Computed values

Task: estimate the DFT-HSE06 result for a film with its surfaces parallel to the (001) planes of molybdenum (approx. thickness 8 Å, Nb instead of the outermost Mo).
Answer: density of states within about 0.2 eV of the Fermi level 0.687 states/eV per atom

Q: What does DFT-r2SCAN give for gallium replacing aluminum (Ga_Al) in monoclinic Fe3Ni4Al (space group C2/m) (1 of 4 replaced)?
A: The lattice constant a is 5.136 Å, the lattice constant b is 5.138 Å, the lattice constant c is 7.371 Å, the mean distance from the doped site to its 12 nearest neighbours is 2.519 Å and the change in volume per atom is 0.063 %.

Q: What does DFT-r2SCAN give for antimony replacing germanium (Sb_Ge) in monoclinic Li2ZnGeS4 (space group Pc) (1 of 4 replaced)?
A: The lattice constant a is 6.303 Å, the lattice constant b is 6.623 Å, the lattice constant c is 10.03 Å, the mean distance from the doped site to its 4 nearest neighbours is 2.489 Å and the change in volume per atom is 2.442 %.

Q: What does DFT-r2SCAN give for monoclinic MgPd3P(010) (space group P21/m) (5.9 Å thick)?
A: The mean distance to the nearest neighbour is 2.358 Å, the distance between the film's outermost nuclei is 3.992 Å and the shortest distance between two atoms is 2.246 Å.

Q: What does PET-OMAD-S (machine-learned potential) give for zirconium replacing tantalum (Zr_Ta) (site 3 of 3) in rhombohedral Ta3WO6 (space group R3) (1 of 12 replaced)?
A: The substitution energy is -1.6 eV.

Task: estimate the mBEEF result for a neutral Se vacancy (site 2 of 2) in Pb4Se3Te (space group I4/mmm) (32-atom cell).
Answer: theoretical gap between filled and empty levels 0.000 eV

Task: estimate the DFT-r2SCAN result for yttrium replacing barium (Y_Ba) in cubic LiBa4Sb3O12 (space group Im-3m) (1 of 8 replaced) (remark: doubtful).
Answer: net spin moment of the cell 0.404 μB and largest spin moment on one atom 0.017 μB

Q: What does DFT-PBEsol give for tetragonal SrB2C2 (space group I4/mcm)?
A: The formation energy is -0.3 eV per atom.